DFT results

| formula | symmetry | method | result |
|---|---|---|---|
| rhombohedral TmBiO3 | No. 161 | r2SCAN | shear modulus 31 GPa; Young's modulus 80 GPa |
| rhombohedral Tb3Mn2Co7 | No. 166 | r2SCAN | energy of formation -0.14 eV/atom |
| β-yttrium pyrosilicate | - | HSE06 | calculated least direct gap 6.60 eV; calculated band gap with spin-orbit coupling 6.60 eV |
| triclinic In2O(PO4) | No. 2 | AMSET without the carriers' screening of phonons (r²SCAN's bands fitted to HSE06's, with spin-orbit coupling) | share of polar phonons in the pure crystal's scattering of holes at 900 K 88 %; ratio of the best axis's peak power factor with holes at 900 K by AMSET to the worst axis's at that doping 1.5; peak power factor with holes at 900 K by AMSET along the best axis 1.2 μW/(cm K²); conductivity with 10¹⁹ holes per cm³ at 900 K by AMSET 0.00 S/cm; mobility with 10¹⁹ holes per cm³ at 900 K by AMSET 0.0 cm²/(V s) |